When the reaction of TiCl₄ with H₂O₂ to form Ti(OOH)Cl₃ and HCl in the gas phase is calculated with CCSD(T)//ωB97X-D3(BJ) (remark: the same calculation in ωB97M-V missed its lab check on activation energies; its basis overbinds saddles with such heavy atoms, so the barrier is probably too low), the activation enthalpy at 298 K (from separated reactants, singlet path) is 25.5 kJ/mol.
We ran ωB97M-V//PBE0-D3(BJ) on the gas-phase reaction NiCp2 + HF → NiCpF + CpH (remark: not checked against measurements; unsure, as CCSD(T) disagrees; the barrier from the reactants' complex may be much higher) and found that its activation enthalpy at 298 K (one step, from separated reactants) is 65.5 kJ/mol, its Gibbs energy of activation at 298 K and 1 bar (one step, from separated reactants) is 100 kJ/mol, its Gibbs energy of activation at 500 K and 1 bar (one step, from separated reactants) is 125 kJ/mol and its Gibbs energy of activation at 700 K and 1 bar (one step, from separated reactants) is 150 kJ/mol.
When the gas-phase oxidative addition Ru(cymene) + NH3 → RuH(cymene)(NH2) (cymene: p-cymene) is calculated with ωB97M-V//ωB97X-D3(BJ) (ωB97X-V for some structures) (remark: this method missed its lab check on activation energies), the activation enthalpy at 298 K (from separated reactants, singlet path) is 26.6 kJ/mol.
When the gas-phase reaction SiMe3(NHiPr) → SiHMe3 + HN=CMe2 is calculated with ωB97M(2)//PBE0-D3(BJ) (remark: not checked against measurements), the activation enthalpy at 298 K (one step) is 317.2 kJ/mol.
We ran CCSD(T)//ωB97X-D3(BJ) on the reaction AlH(CH₃)₂(g) + SiH₄(g) → Al(SiH₃)(CH₃)₂(g) + H₂(g) (remark: not checked against measurements) and found that its activation enthalpy at 298 K (from separated reactants, singlet path) is 110.9 kJ/mol.
When the gas-phase reaction SiH3I → SiH2 + HI is calculated with rev-vdW-DF2//PBE0-D3(BJ) (remark: the same calculation in ωB97M-V missed its lab check on main-group barriers; the saddle lies below the separated products), the activation enthalpy at 298 K (one step) is 261.7 kJ/mol.
We ran PBE0-D3(BJ)//ωB97X-D3(BJ) on the gas-phase protolysis HfI4 + N2H4 → Hf(NH2NH)I3 + HI (remark: the same calculation in ωB97M-V missed its lab check on activation energies; the saddle lies below the separated products) and found that its activation enthalpy at 298 K (from separated reactants, singlet path) is -17.7 kJ/mol.
When the gas-phase reaction HfCp2Cl2 + cyclo[OSiH2OSiH2OSiH2] → Hf(OSiH2OSiH2OSiH2Cl)Cp2Cl (second reactant: a molecular model of a siloxane ring of three Si; surface modeled: silica) is calculated with ωB97M-V//ωB97X-D3(BJ) (remark: not checked against measurements), the activation enthalpy at 298 K (from separated reactants, singlet path) is 85.4 kJ/mol.
We ran PBE0-D3(BJ)//ωB97X-D3(BJ) (ωB97X-V for some structures) on the gas-phase abstraction Ni(tmeda)Cl2 + SiH3 → Ni(tmeda)Cl + SiH3Cl (tmeda: tetramethylethylenediamine) (remark: the same calculation in ωB97M-V missed its lab check on activation energies; the saddle lies below the separated products) and found that its activation enthalpy at 298 K (from separated reactants, doublet path) is -97.3 kJ/mol.
We ran ωB97M(2)//PBE0-D3(BJ) on the gas-phase reaction ZnH(OEt) → Zn + EtOH (remark: not checked against measurements) and found that its activation enthalpy at 298 K (one step) is 269.0 kJ/mol.
When the addition reaction RuOF₄ + CH₃OH → Ru(CH₃O)(OH)F₄ in the gas phase is calculated with PW6B95-D3(BJ)//ωB97X-D3(BJ) (remark: not checked against measurements; spin-contaminated), the activation enthalpy at 298 K (from separated reactants, singlet path) is 115.9 kJ/mol.
We ran ωB97M(2)//PBE0-D3(BJ) on the gas-phase reaction GaCl2(NHMe) → GaHCl2 + HN=CH2 (remark: not checked against measurements) and found that its activation enthalpy at 298 K (one step) is 186.8 kJ/mol.